Computed values

According to PBE0-D3(BJ)//ωB97X-D3(BJ), the product complex of the vapor-phase ligand redistribution TiCl4 + Al(CH3)3 → Ti(CH3)Cl3 + Al(CH3)2Cl (2S+1 = 1) (remark: not checked against measurements) has a ΔH_298 with respect to the isolated reactants of -81.4 kJ/mol.
According to r²SCAN+rVV10, tetrakis(dimethylamido)hafnium adsorbed on a full inhibitor layer of acetylacetone (enol) (bound by Hacac + NH2* → C5H7O2* + NH3; 3.4 per nm²) on a-Si3N4 surface bearing 4.3 NH2 groups and 4.3 NH groups per nm² (in-plane cell area 1.16 nm²) (remark: not checked against measurements; one patch of a glass that a learned potential made; the slab has a lower form) has a molecular adsorption energy (negative if bound) of -1.04 eV.